First-principles data

1 ML H(fcc)/Ru(0001), C atom (in C6H19N2Si, which has no bond to the surface; bonded to 3 H and N; C-N 1.49 Å; one of 3 alike) of reacted SiMe2(NMe2)2 (turned into C6H19N2Si (with H from the slab, with no bond to the surface)), at a coverage of 0.99/nm²; r2SCAN on r2SCAN+rVV10 geometries (remark: other products may be lower; the hole is probably overscreened in this small cell; a charge-transfer final state, so the main line may lie higher); atoms-in-molecules (AIM) charge on C with the core vacancy present and its charge counted -0.83 e; gain in QTAIM electron population of the adsorbate due to the core hole (exaggerates the charge transfer) 0.47
bare Si(100), with buckled dimers (p(2×2)), C atom (in C4H10Al; bonded to 3 H and C; one of 2 alike) of reacted AlEt3 (split into C4H10Al (on Si) and C2H5 (on Si)), coverage 0.85 per nm²; r2SCAN on r2SCAN+rVV10 geometries (remark: other products may be lower); ground-state Bader charge of C 0.15 e; atoms-in-molecules (AIM) charge on C with the core vacancy present and its charge counted -1.07 e; gain in QTAIM electron population of the adsorbate due to the core hole (exaggerates the charge transfer) 0.21; initial-state ΔBE(C 1s) range across like atoms (max − min) 0.30 eV
OH-terminated α-cristobalite SiO2(101) bearing 4.9 single Si–OH groups per square nanometer, C atom (in C4H11N2, which has no bond to the surface; bonded to 2 N and C) of reacted N,N'-dimethylacetamidine (turned into C4H11N2 (with H from the slab, with no bond to the surface)), at a coverage of 0.61/nm²; r2SCAN on r2SCAN+rVV10 geometries (remark: other products may be lower); ground-state Bader charge of C 1.26 e
uncovered (110) face of molybdenum, C atom (bonded to 2 H and 2 C; one of 2 alike) of intact adsorbed tricarbonyl(1,3-cyclohexadiene)ruthenium, at a coverage of 0.89/nm²; r2SCAN on r2SCAN+rVV10 geometries; ground-state Bader charge of C 0.02 e; initial-state ΔBE(C 1s) range across like atoms (max − min) 0.09 eV
clean anatase TiO2(101) surface, C atom (in C3H9Si; bonded to 3 H and Si; one of 3 alike) of reacted SiMe3Cl (split into C3H9Si (on O) and Cl (on Ti)), at a coverage of 0.86/nm²; r2SCAN on r2SCAN+rVV10 geometries (remark: other products may be lower); ground-state Bader charge of C -0.80 e; atoms-in-molecules (AIM) charge on C with the core vacancy present and its charge counted -1.42 e; gain in QTAIM electron population of the adsorbate due to the core hole (exaggerates the charge transfer) 0.12; initial-state ΔBE(C 1s) range across like atoms (max − min) 0.16 eV
amorphous HfO2 surface with OH at an areal density of 6.7 nm⁻², C atom (bonded to 3 H and C) of intact adsorbed EtCOOH, at a coverage of 0.84/nm²; r2SCAN on r2SCAN+rVV10 geometries (remark: one small patch, and a learned potential made the glass); ground-state Bader charge of C -0.03 e; atoms-in-molecules (AIM) charge on C with the core vacancy present and its charge counted -1.12 e; gain in QTAIM electron population of the adsorbate due to the core hole (exaggerates the charge transfer) 0.10
amorphous InGaZnO4 surface with OH at an areal density of 6.9 nm⁻², C atom (in C2H6GaO; bonded to 3 H and C) of the adsorbed product of the step O-GaEt2* + H2O → O-GaEt(OH)* + C2H6 (earlier: GaEt3 binds at O-H and loses Et as C2H6), at a coverage of 0.86/nm²; r2SCAN on r2SCAN+rVV10 geometries (remark: one small patch, and a learned potential made the glass; the surface is metastable, as it has a lower form; the product may have lower forms); ground-state Bader charge of C 0.05 e; atoms-in-molecules (AIM) charge on C with the core vacancy present and its charge counted -1.06 e; gain in QTAIM electron population of the adsorbate due to the core hole (exaggerates the charge transfer) 0.13
4H-SiC, B atom occupying a Si lattice site neighboring a F interstitial defect, 4H polytype, charge 0, on the Si site with 4 C at 1.89 to 1.90 Å, atom: C with 1 F at 1.49 Å and 3 Si at 1.86 to 1.89 Å, 1.5 Å from the defect; r2SCAN meta-GGA; ground-state Bader charge of C -1.52 e; defect-induced change in the Bader charge on carbon 1.21 e